We ran r²SCAN on NaCuC₂ (space group P4/mmm, #123) and found that its strong optical absorption onset E_onset at 10 μm⁻¹ is 2.028 eV, its reflectivity R(λ = 589 nm) is 23.00 %, its refractive index at 589 nm is 2.709, its extinction coefficient at 589 nm is 0.562, its refractive index at 193 nm is 1.451 and its extinction coefficient at 193 nm is 0.544. We ran SCAN+rVV10 on BSe (space group P3̄m1, #164) and found that its strong optical absorption onset E_onset at 10 μm⁻¹ is 3.646 eV, its reflectivity R(λ = 589 nm) is 22.51 %, its refractive index at 589 nm is 2.805, its extinction coefficient at 589 nm is 0.000, its refractive index at 193 nm is 3.015 and its extinction coefficient at 193 nm is 2.175. We ran HSE on LaAlTiO₅ (space group C2/c, #15) and found that its strong optical absorption onset E_onset at 10 μm⁻¹ is 5.991 eV, its reflectivity R(λ = 589 nm) is 10.78 %, its refractive index at 589 nm is 1.978, its extinction coefficient at 589 nm is 0.000, its refractive index at 193 nm is 2.661 and its extinction coefficient at 193 nm is 0.286. When Na5InF8 (space group R-3m) (started as C2/m) is calculated with GGA-PBEsol, the strong optical absorption onset E_onset at 10 μm⁻¹ is 6.605 eV, the reflectivity R(λ = 589 nm) is 2.518 %, the refractive index at 589 nm is 1.377, the extinction coefficient at 589 nm is 0.000, the refractive index at 193 nm is 1.534 and the extinction coefficient at 193 nm is 0.126. When Mg2Hg2Zn3CdS8 (space group Pm) is calculated with GGA-PBEsol, the strong optical absorption onset E_onset at 10 μm⁻¹ is 2.799 eV, the reflectivity R(λ = 589 nm) is 21.82 %, the refractive index at 589 nm is 2.724, the extinction coefficient at 589 nm is 0.262, the refractive index at 193 nm is 2.351 and the extinction coefficient at 193 nm is 1.845. When Ba2ZrTiO6 (space group P4/mmm) is calculated with GW (G₀W₀@r²SCAN), the strong optical absorption onset E_onset at 10 μm⁻¹ is 4.535 eV, the reflectivity R(λ = 589 nm) is 14.01 %, the refractive index at 589 nm is 2.196, the extinction coefficient at 589 nm is 0.000, the refractive index at 193 nm is 2.081 and the extinction coefficient at 193 nm is 0.616. When MgCdGe2O4 (space group Pmm2) is calculated with sX-LDA, the strong optical absorption onset E_onset at 10 μm⁻¹ is 1.847 eV, the reflectivity R(λ = 589 nm) is 28.03 %, the refractive index at 589 nm is 2.907, the extinction coefficient at 589 nm is 0.945, the refractive index at 193 nm is 1.829 and the extinction coefficient at 193 nm is 0.961. When perovskite YScO₃ (-2% uniaxial strain along [001]) is calculated with HSE, the strong optical absorption onset E_onset at 10 μm⁻¹ is 6.668 eV, the reflectivity R(λ = 589 nm) is 11.23 %, the refractive index at 589 nm is 2.008, the extinction coefficient at 589 nm is 0.000, the refractive index at 193 nm is 2.667 and the extinction coefficient at 193 nm is 0.012. When orthorhombic Sb₂Se₃ (space group Pnma, #62) is calculated with PBE0-1/3, the strong optical absorption onset E_onset at 10 μm⁻¹ is 2.718 eV, the reflectivity R(λ = 589 nm) is 35.79 %, the refractive index at 589 nm is 3.978, the extinction coefficient at 589 nm is 0.000, the refractive index at 193 nm is 1.360 and the extinction coefficient at 193 nm is 2.651. Experimentally, it has a refractive index of 4.939 (at 800 nm, crystalline state, ellipsometry). We ran Hartree-Fock on PbHg₂Zn₃Se₆ (space group Pmm2, #25) and found that its strong optical absorption onset E_onset at 10 μm⁻¹ is 7.191 eV, its reflectivity R(λ = 589 nm) is 12.12 %, its refractive index at 589 nm is 2.068, its extinction coefficient at 589 nm is 0.000, its refractive index at 193 nm is 2.517 and its extinction coefficient at 193 nm is 0.000. When YLuC₃N₆ (space group R3, #146) is calculated with GGA-PBEsol, the strong optical absorption onset E_onset at 10 μm⁻¹ is 3.661 eV, the reflectivity R(λ = 589 nm) is 14.24 %, the refractive index at 589 nm is 2.212, the extinction coefficient at 589 nm is 0.000, the refractive index at 193 nm is 1.836 and the extinction coefficient at 193 nm is 1.243. When YInCO (space group P6₃mc, #186) is calculated with revTPSS, the strong optical absorption onset E_onset at 10 μm⁻¹ is 2.703 eV, the reflectivity R(λ = 589 nm) is 29.22 %, the refractive index at 589 nm is 3.342, the extinction coefficient at 589 nm is 0.178, the refractive index at 193 nm is 2.090 and the extinction coefficient at 193 nm is 1.919. When Sc₃FeO₆ (space group Cmc2₁, #36) is calculated with r²SCAN (remark: not the ground state), the strong optical absorption onset E_onset at 10 μm⁻¹ is 3.417 eV, the reflectivity R(λ = 589 nm) is 16.07 %, the refractive index at 589 nm is 2.338, the extinction coefficient at 589 nm is 0.000, the refractive index at 193 nm is 2.574 and the extinction coefficient at 193 nm is 0.991. When Ba₂CdSe₂F₂ (space group P4̄m2, #115) is calculated with r²SCAN, the strong optical absorption onset E_onset at 10 μm⁻¹ is 3.496 eV, the reflectivity R(λ = 589 nm) is 16.23 %, the refractive index at 589 nm is 2.349, the extinction coefficient at 589 nm is 0.000, the refractive index at 193 nm is 1.721 and the extinction coefficient at 193 nm is 1.287. When ordered Ga₀.₅Al₀.₅P₀.₅As₀.₅ (space group Pmm2, #25) is calculated with HSE, the strong optical absorption onset E_onset at 10 μm⁻¹ is 3.215 eV, the reflectivity R(λ = 589 nm) is 28.05 %, the refractive index at 589 nm is 3.252, the extinction coefficient at 589 nm is 0.010, the refractive index at 193 nm is 1.953 and the extinction coefficient at 193 nm is 3.000. When ZnInAsSe (space group R3m, #160) (+4.5% biaxial strain in the (0001) plane) is calculated with AK13, the strong optical absorption onset E_onset at 10 μm⁻¹ is 2.067 eV, the reflectivity R(λ = 589 nm) is 26.67 %, the refractive index at 589 nm is 3.050, the extinction coefficient at 589 nm is 0.485, the refractive index at 193 nm is 1.656 and the extinction coefficient at 193 nm is 1.841. We ran mBJ on B20 FeSi (-4.5% biaxial strain in the (110) plane, other dimensions held) and found that its strong optical absorption onset E_onset at 10 μm⁻¹ is 0.966 eV, its reflectivity R(λ = 589 nm) is 48.94 %, its refractive index at 589 nm is 4.866, its extinction coefficient at 589 nm is 1.926, its refractive index at 193 nm is 2.852 and its extinction coefficient at 193 nm is 2.088. When HfPtS₃Te (space group P3m1, #156) (+1.5% uniaxial strain along [0001]) is calculated with rev-vdW-DF2, the strong optical absorption onset E_onset at 10 μm⁻¹ is 1.202 eV, the reflectivity R(λ = 589 nm) is 39.09 %, the refractive index at 589 nm is 3.789, the extinction coefficient at 589 nm is 1.397, the refractive index at 193 nm is 1.893 and the extinction coefficient at 193 nm is 1.929. We ran GGA-PBEsol on ZnO (space group P3m1) (-2.4% uniaxial strain along [11-20]) and found that its strong optical absorption onset E_onset at 10 μm⁻¹ is 2.526 eV, its reflectivity R(λ = 589 nm) is 13.99 %, its refractive index at 589 nm is 2.097, its extinction coefficient at 589 nm is 0.402, its refractive index at 193 nm is 2.077 and its extinction coefficient at 193 nm is 0.614. When unstrained ZnO (phase not stated) is measured, the refractive index is 2.01 (at 589 nm, hexagonal). We ran HSE on chalcopyrite AgGaS₂ (space group I4̄2d, #122) (+3.6% biaxial strain in the (100) plane, other dimensions held) and found that its strong optical absorption onset E_onset at 10 μm⁻¹ is 3.329 eV, its reflectivity R(λ = 589 nm) is 20.48 %, its refractive index at 589 nm is 2.653, its extinction coefficient at 589 nm is 0.027, its refractive index at 193 nm is 2.505 and its extinction coefficient at 193 nm is 1.369. In experiments on unstrained AgGaS2 (chalcopyrite, I-42d), the refractive index is 2.32. We ran rev-vdW-DF2 on GaAlS₃ (space group Cmc2₁, #36) and found that its strong optical absorption onset E_onset at 10 μm⁻¹ is 3.421 eV, its reflectivity R(λ = 589 nm) is 23.32 %, its refractive index at 589 nm is 2.868, its extinction coefficient at 589 nm is 0.000, its refractive index at 193 nm is 2.675 and its extinction coefficient at 193 nm is 2.116. When SrGeP2O8 (space group C2/m) (-2.4% biaxial strain in the (001) plane) is calculated with GGA-PBEsol, the strong optical absorption onset E_onset at 10 μm⁻¹ is 5.821 eV, the reflectivity R(λ = 589 nm) is 8.136 %, the refractive index at 589 nm is 1.798, the extinction coefficient at 589 nm is 0.000, the refractive index at 193 nm is 2.160 and the extinction coefficient at 193 nm is 0.273. We ran GW (G₀W₀@r²SCAN) on HAlS₂ (space group Pmn2₁, #31) and found that its strong optical absorption onset E_onset at 10 μm⁻¹ is 6.037 eV, its refractive index at 193 nm is 3.505 and its extinction coefficient at 193 nm is 0.549. We ran HSE on ordered Cd₀.₂₅Mg₀.₇₅Te (space group Pmm2, #25) and found that its strong optical absorption onset E_onset at 10 μm⁻¹ is 3.639 eV, its reflectivity R(λ = 589 nm) is 17.95 %, its refractive index at 589 nm is 2.471, its extinction coefficient at 589 nm is 0.000, its refractive index at 193 nm is 2.054 and its extinction coefficient at 193 nm is 1.755. When GeCl₃ (space group R3̄, #148) (at 3 GPa) is calculated with GW (G₀W₀@HSE06), the strong optical absorption onset E_onset at 10 μm⁻¹ is 6.905 eV and the extinction coefficient at 589 nm is 0.000. When Sr2HfTiO6 (space group P4/mmm) (at 10 GPa) is calculated with GGA-PBEsol, the strong optical absorption onset E_onset at 10 μm⁻¹ is 3.303 eV, the reflectivity R(λ = 589 nm) is 18.03 %, the refractive index at 589 nm is 2.476, the extinction coefficient at 589 nm is 0.002, the refractive index at 193 nm is 2.570 and the extinction coefficient at 193 nm is 0.909. We ran GGA-PBEsol on stannite Cu2ZnSiS4 (space group I-42m) (+1.6% biaxial strain in the (110) plane, other dimensions held) and found that its strong optical absorption onset E_onset at 10 μm⁻¹ is 2.465 eV, its reflectivity R(λ = 589 nm) is 28.10 %, its refractive index at 589 nm is 3.236, its extinction coefficient at 589 nm is 0.243, its refractive index at 193 nm is 2.521 and its extinction coefficient at 193 nm is 1.949. When Mg₃TeSe₂ (space group Immm, #71) is calculated with DD-RSH-CAM, the strong optical absorption onset E_onset at 10 μm⁻¹ is 3.918 eV, the reflectivity R(λ = 589 nm) is 20.84 %, the refractive index at 589 nm is 2.680, the extinction coefficient at 589 nm is 0.011, the refractive index at 193 nm is 2.351 and the extinction coefficient at 193 nm is 1.997. We ran HSE on orthorhombic CsPbBr₃ (-0.8% uniaxial strain along [010]) and found that its strong optical absorption onset E_onset at 10 μm⁻¹ is 4.641 eV, its reflectivity R(λ = 589 nm) is 11.47 %, its refractive index at 589 nm is 2.024, its extinction coefficient at 589 nm is 0.000, its refractive index at 193 nm is 1.785 and its extinction coefficient at 193 nm is 1.514. We ran r²SCAN+D3(BJ) on SiCl₄ (space group I4̄3m, #217) (on the lattice of SiBr4) and found that its strong optical absorption onset E_onset at 10 μm⁻¹ is 7.473 eV, its reflectivity R(λ = 589 nm) is 4.411 %, its refractive index at 589 nm is 1.532, its extinction coefficient at 589 nm is 0.000, its refractive index at 193 nm is 1.796 and its extinction coefficient at 193 nm is 0.000. We ran r²SCAN on Ca₅B₃O₉F (space group Cm, #8) and found that its strong optical absorption onset E_onset at 10 μm⁻¹ is 6.848 eV, its reflectivity R(λ = 589 nm) is 6.661 %, its refractive index at 589 nm is 1.696, its extinction coefficient at 589 nm is 0.000, its refractive index at 193 nm is 2.070 and its extinction coefficient at 193 nm is 0.092. When MgSiO₃ post-perovskite (space group Cmcm, #63) (at 3 GPa) is calculated with LC-ωPBE, the strong optical absorption onset E_onset at 10 μm⁻¹ is 13.98 eV, the reflectivity R(λ = 589 nm) is 4.536 %, the refractive index at 589 nm is 1.541, the extinction coefficient at 589 nm is 0.000, the refractive index at 193 nm is 1.580 and the extinction coefficient at 193 nm is 0.000. In the lab, MgSiO3 (clinoenstatite, P21/c) at ambient pressure shows a refractive index of 1.654 (at 589 nm).